DFT results

Crystal	Symmetry	Case	Method	Remark	Result
tetragonal MnGeO4	No. 109	-	a study of an altermagnet's splitting in HSE06 (with r2SCAN's k-mesh correction)	from a coarse k-mesh	mean altermagnetic splitting in HSE06 0.051 eV
orthorhombic BaYb2NiO5	No. 71	-	HSE06	-	magnetic moment 0.00 μB/atom
tetragonal HgGaAlTe4	No. 82	-	r2SCAN+rVV10	-	volume 31.9 Å³/atom
monoclinic Be2ScAlSi2O8(OH)2	No. 7	ISPIN = 1	r2SCAN+rVV10	-	density 3.12 g/cm³; cohesive energy 6.14 eV/atom
tetragonal ThFe2P2	No. 139	-	r²SCAN	-	formation energy -0.86 eV/atom
tetragonal Ti2NiAl5Si2	No. 139	ISPIN = 1	r²SCAN	-	calculated band gap 0.00 eV
tetragonal V5IrBe2	No. 115	-	r²SCAN	-	density 7.99 g/cm³; cohesive energy 5.04 eV/atom; states at Fermi level 0.88 per eV per atom
tetragonal CsPb	No. 137	-	r²SCAN	-	volume 51.3 Å³/atom